Computed values

Zr3N (R-3c)
functional: DFT-HSE06
theoretical bandgap energy: 0.00 eV

Cr5MnSi2 (P-4m2)
functional: DFT-PBEsol
mean density of states in a window of roughly ±0.4 eV centred on E_F: 0.764 states/eV per atom

RhPd7 (Fm-3m), neutral B in an interstitial position, 32-atom cell, Rh-rich
functional: DFT-r2SCAN
formation energy E_f: -1.09 eV

MgZnSeTe (R3m), neutral Se-on-Te antisite, 28-atom cell
functional: GW (G0W0@PBEsol)
theoretical largest energy gap near the Fermi level: 1.357 eV
theoretical occupied-unoccupied gap: 1.357 eV